## alpha-alane (AlH₃)
DFT (r2SCAN) results
frequency of the strongest IR mode: 1808 1/cm
intensity of the strongest IR band: 2742 km/mol
sum of infrared (IR) band intensities: 8935 km/mol
largest ωLO among the polar modes: 1972 1/cm